crystal, symmetry, system, method, remark, vacuum work function [eV], experimental value
orthorhombic PdNiGe2 (palladium nickel germanide), "Pmn21, no. 31", "(100) facet, 3.6-Å-thick slab", PBE, -, 4.80, -
monoclinic HfZr2Ti3N6 (hafnium zirconium titanium nitride), "C2/m, no. 12", "(100) facet, 14.0-Å-thick slab", PBEsol, -, 3.02, -
monoclinic NbAs2 (niobium arsenide), "C2/m, no. 12", "(100) facet, 12.3-Å-thick slab", PBE, -, 4.67, -
rock-salt HfC, Fm-3m, "(001) surface, 7.0 Å film", PBE, -, 3.81, HfC (Fm-3m): work function = 3.3 eV (approximate value)
NiTe, R-3m, "sheet, 2 layers", PBE+D3(BJ), -, 4.51, -
monoclinic VNbS4 (vanadium niobium sulfide), "Pm, no. 6", "isolated sheet, 1L", PBE+D3(BJ), -, 5.91, -
trigonal CoNiAs2 (cobalt nickel arsenide), "P-3m1, no. 164", "(11-20) facet, 7.2-Å-thick slab", optB86b-vdW, -, 5.13, -
BiSbSeTe2, -, "Sn_Sb center in a sheet, site fraction 1/4", PBE, doubtful, 4.82, -
MnP-type NiSi(100) slab, "Pnma, no. 62", 7.6-Å-thick slab, PBEsol, -, 4.86, NiSi (Pnma): work function = 4.82 eV
PdTa2S2Se4, Cm, "sheet, 1 layer", PBEsol, doubtful, 5.52, -
intermetallic InBi, -, "(100) surface slab, ≈10 Å thick, Bi → Sb substitution at the outermost Bi sites", LDA, -, 4.28, -
orthorhombic Ni2GeSi(110) slab, "Pmm2, no. 25", 6.8-Å-thick slab, PBEsol, -, 4.80, -
Sn2SeTe, R-3m, "(11-20) surface, 6.5 Å film", PBEsol, -, 4.17, -
Pt3Ni4, C2/m, "(100) surface, 10.7 Å film", r²SCAN, -, 5.12, -
BiSbTe3, -, "V_Sb (q = 0) center in a sheet, 20-atom supercell", PBEsol, "doubtful: the cell, or its vacuum, may be too small for this result", 5.11, -
orthorhombic SrSi (strontium silicide), "Cmcm, no. 63", "(100) facet, 4.7-Å-thick slab", PBE+D4, -, 2.73, -